Simulation summary

With PET-OMat-S (machine-learned potential), we obtain for Ta2Cr intermetallic (space group P4/nmm, no. 129) an elastic stiffness constant C44 of 29.80 GPa, a νH of 0.417, a longitudinal acoustic velocity (polycrystalline average) of 4.143 km s⁻¹, a polycrystalline transverse sound velocity of 1.565 km s⁻¹ and a θD from the mean sound velocity of 209.3 K.

With EAM (force field), we obtain for W4Cu intermetallic (space group I4/m, no. 87) an elastic stiffness constant C44 of 128.5 GPa, a νH of 0.272, a longitudinal acoustic velocity (polycrystalline average) of 4.789 km s⁻¹, a polycrystalline transverse sound velocity of 2.681 km s⁻¹ and a θD from the mean sound velocity of 356.6 K.

With MACE-MPA-0 (machine-learned potential), we obtain for W4Ru3 (space group R3m) an elastic stiffness constant C44 of 53.86 GPa, a νH of 0.407, a longitudinal acoustic velocity (polycrystalline average) of 4.617 km s⁻¹, a polycrystalline transverse sound velocity of 1.830 km s⁻¹ and a θD from the mean sound velocity of 249.8 K.

With PBEsol, we obtain for CaScRh2 intermetallic (space group P4/mmm, no. 123) an elastic stiffness constant C44 of 42.69 GPa, a direction-averaged ωp of 5.709 eV, an ωp (basal plane) of 5.863 eV, a bare c-axis plasma frequency ωp,c of 5.388 eV, an orientationally averaged ρλ figure of merit of 12.35 10⁻¹⁶ Ω m² and a (ρλ)_ab of 11.79 10⁻¹⁶ Ω m².

With SevenNet-l3i5 (machine-learned potential), we obtain for In5Al2As4P3 (space group R3m, no. 160) an elastic stiffness constant C44 of 24.41 GPa, a νH of 0.284, a hardness (Vickers, empirical estimate) of 4.344 GPa, a longitudinal acoustic velocity (polycrystalline average) of 4.567 km s⁻¹, a polycrystalline transverse sound velocity of 2.507 km s⁻¹ and a θD from the mean sound velocity of 279.3 K.

Calculations on ZnIn4P4S (space group R3m, no. 160) with PET-OMat-S (machine-learned potential) yield an elastic stiffness constant C44 of 25.93 GPa, a νH of 0.282, a longitudinal acoustic velocity (polycrystalline average) of 4.692 km s⁻¹, a polycrystalline transverse sound velocity of 2.583 km s⁻¹ and a θD from the mean sound velocity of 291.7 K.

With PET-OMAD-S (machine-learned potential), we obtain for CuAl3P2Se2 (space group P-4m2, no. 115) an elastic stiffness constant C44 of 46.24 GPa, a νH of 0.301, a longitudinal acoustic velocity (polycrystalline average) of 5.836 km s⁻¹, a polycrystalline transverse sound velocity of 3.112 km s⁻¹ and a θD from the mean sound velocity of 376.2 K.

With MACE-MPA-0 (machine-learned potential), we obtain for BeCuAgGeS4 (space group I-4, no. 82) an elastic stiffness constant C44 of 31.27 GPa, a νH of 0.337, a longitudinal acoustic velocity (polycrystalline average) of 4.961 km s⁻¹, a polycrystalline transverse sound velocity of 2.462 km s⁻¹ and a θD from the mean sound velocity of 309.1 K.